First-principles data

the Ge-N bond-breaking reaction in wet etching of an oxidized germanium nitride surface (modeled as the cluster GeF₃-NHGe(OH)₃) by aqueous OH⁻ (3 further explicit waters, etchant at 1 mol/L, associative path) was studied in ωB97M-V/SMD//B3LYP-D4 (remark: this method missed its lab check; no saddle was found, so a constrained structure stands in for it), where its activation free energy from the separated reactants to the first transition state (Ge–O bond formation) at 25 °C equals -3.1 kJ mol⁻¹.
the aqueous cleavage of the Ge-Ge bond of GeH2-Ge on an edge of a ten-atom cage cut from germanium and capped with H, as on a (100) face (a cluster model of germanium) by HF2⁻ (3 further explicit waters, etchant at 1 mol/L, direct path with no adduct) was studied in PBE0-D3(BJ)/SMD//B3LYP-D4 (remark: this method missed its lab check; no saddle was found, so a constrained structure stands in for it), where its Gibbs energy of the first transition state relative to the separated reactants, Ge-F forms, Ge-Ge breaks and 2 H transfers, 25 °C equals 148.9 kJ mol⁻¹.